Simulation summary

We ran TASK on interstitial H near the interface of Al2O3 on In-terminated InP(001) (0.7 Å into the amorphous Al2O3 from interface 2, the lower cation-terminated (001) face of InP against Al2O3, bonded to 1 O at charge +1, bonded to 1 In at charge -1) (remark: one site in one model; one charge is only metastable; includes a wider rearrangement of the stack; the H stays a proton, with its electrons on the stack's own atoms; its depth differs with its charge; the same calculation in HSE06 missed its lab check) and found that its transition level above valence band of InP (+1/0) is 2.07 eV.
When an O vacancy near the HfO₂/In-terminated InP(001) interface (0.3 Å into the amorphous HfO2 from interface 1, the upper cation-terminated (001) face of InP against HfO2, at a site bonded to 1 Hf + 2 In) is calculated with HSE06 (remark: one site in one model; one charge is only metastable; includes a wider rearrangement of the stack; not converged with the cell's size; a lower structure may be missing; this method missed its lab check), the transition level above valence band of InP (+2/+1) is 2.03 eV, the transition level below conduction band of InP (+2/+1) is -0.71 eV, the transition level above valence band of amorphous HfO2 (+2/+1) is 3.79 eV, the transition level below conduction band of amorphous HfO2 (+2/+1) is 1.76 eV, the transition level above valence band of InP (+2/0) is 1.44 eV and the transition level below conduction band of InP (+2/0) is -0.12 eV.